rev-vdW-DF2 gives the surface step SiH₃N(CH₃)₂(ads) → N(CH₃)₂(ads) + SiH₃(ads) on Ni/Si-terminated NiSi(111) with a preadsorbed Cp coverage of 1.9 nm⁻² (1.54 nm² of surface per periodic cell) (remark: a lower path, on which other bonds change too, may exist) a N–Si distance in the transition state, breaking bond of 2.02 Å, a magnitude of the TS imaginary frequency with the slab atoms held fixed of 138 1/cm, a net Bader charge of the adsorbate at the transition state of -0.41 e and a zero-point energy correction to the forward activation energy of -0.01 eV.